First-principles data

| Compound | Space group | Theory | Result |
|---|---|---|---|
| Ti$_{4}$SnP$_{2}$S | P$\bar{6}$m2 | r2SCAN meta-GGA | mean Bader charge (Ti) 1.43 e; mean Bader charge (Sn) -0.89 e; mean Bader charge (P) -1.74 e; mean Bader charge (S) -1.34 e |
| intermetallic Mg$_{3}$AgAu$_{2}$ | P$\bar{3}$m1 | r2SCAN meta-GGA | resistivity times mean free path along worst axis 11.3 ×10⁻¹⁶ Ω m² |
| AuIn$_{4}$S$_{3}$ (gold indium sulfide) | Pmmn | r2SCAN+rVV10 | reflectance (450 nm) 35 %; reflectance (550 nm) 36 %; reflectance (633 nm) 36 %; reflectance (650 nm) 35 % |
| calcium pyrosulfate | P$\bar{1}$ | r2SCAN meta-GGA | elastic constant (C45) -12.0 GPa; elastic constant (C46) -6.2 GPa; elastic constant (C56) 8.3 GPa |
| C$_{4}$H$_{18}$Cl$_{6}$Hg$_{3}$N$_{2}$O$_{2}$S$_{2}$ | P$\bar{1}$ | r2SCAN+rVV10 | gap slope with pressure 50.2 meV/GPa; calculated gap slope with log volume -1.18 eV; calculated least direct gap slope with log volume -1.22 eV; hydrostatic bulk modulus 23.5 GPa |
| WOF$_{3}$ | P2$_{1}$2$_{1}$2$_{1}$ | r2SCAN+U | volume 13.1 Å³/atom |
| Sr$_{2}$Ir$_{5}$Ge$_{4}$ (strontium iridium germanide) | Fmmm | r2SCAN meta-GGA | interband ε2 (0.5 eV) 41; interband ε2 (0.75 eV) 40; interband ε2 (1 eV) 32; interband ε2 (1.25 eV) 24; interband ε2 (1.5 eV) 18; interband ε2 (2 eV) 13 |
| LiAsTeO6 | P-31c | r2SCAN meta-GGA | quadrupole coupling size (O) 7.71 MHz; highest NQR line (O) 2.10 MHz |